Simulation summary

InGaZnO₄ (amorphous, quench rate = 3 K/ps), O atom (bonded to 1 In and 2 Ga; to 1 In, 2 Ga and 1 Zn without the defect; 3.44 Å from the defect) at interstitial H (charge -1; as H on metal; nearest metals Ga at 1.7 Å, Zn at 1.8 Å, Ga at 2.5 Å, In at 2.9 Å and In at 3.2 Å) by HSE06 on r2SCAN geometries (remark: such values missed their lab check; a learned potential made the glass; usually not the lowest form at this charge) → quadrupole coupling C_Q of ¹⁷O 4.65 MHz